Calculated properties

Q: What does r2SCAN give for ordered Mg0.8Zn0.2O [Immm] (-2% (010) biaxial strain)?
A: The directionally averaged lattice thermal conductivity κ_L at room temperature is 23.57 W/mK and the lattice thermal conductivity (κ_xx + κ_yy + κ_zz)/3 at room temperature with one isotope per element is 24.67 W/mK.

Q: What does PBEsol give for PbTi2O5 [C2] (using the BaTi2O5 cell parameters) (remark: without LO-TO splitting)?
A: The ω_max(Γ) is 790 1/cm.

Task: estimate the r2SCAN+D3(BJ) result for AgAuBr2Cl2 [P-1] (-4.5% (001) biaxial strain).
Answer: lattice parameter a 3.929 angstrom, b lattice parameter 6.393 angstrom, c-axis lattice parameter 12.60 angstrom, volumetric mass density 5.946 g/cm^3, average nearest-neighbor distance ⟨d_NN⟩ 2.424 angstrom and smallest first-neighbour distance of gold 2.312 angstrom

Q: What does HSE06 give for Ba2BiSbO6 [C2/m]?
A: The calculated VBM–CBM gap is 2.86 eV.

Task: estimate the r2SCAN result for AlB [R-3m].
Answer: density of electronic states g(E) within roughly 0.2 eV on either side of the Fermi level 0.182 states/eV per atom, average Fermi velocity 13.76 10⁵ m/s, Hill-averaged shear modulus G_H 97.06 GPa, VRH Young's modulus 239.4 GPa, single-crystal elastic constant C11 388.0 GPa and single-crystal elastic constant C12 61.16 GPa

Task: estimate the PBEsol result for Ba2InBiO6 [R-3].
Answer: atomic volume 15.0 Å³/atom

Task: estimate the HSE06 result for Y6InBiO2 [Fm-3m] (+1% uniaxial strain along [110], other dimensions held) (remark: without LO-TO splitting).
Answer: ω_max(Γ) 353 1/cm

Q: What does HISS give for Sr2Mg3O5 [Immm]?
A: The conduction-band effective mass is 0.51 m_e.